Computed values

Compound; Symmetry; System; Method; Remark; in-plane migration barrier, (001) plane [eV]; Upper bound on the migration barrier for three-dimensional diffusion [eV]; Peak energy of the highest impurity–vacancy exchange step, measured from the most strongly bound impurity–vacancy pair [eV]; Solute–vacancy binding energy (positive = attractive) [eV]
hafnium; P63/mmc; vanadium diffusing by the vacancy mechanism, substitutional on the Hf site, paired with V_Hf; PBEsol on r²SCAN geometries; not checked against measurements; 0.78; 0.83; 0.78; 0.06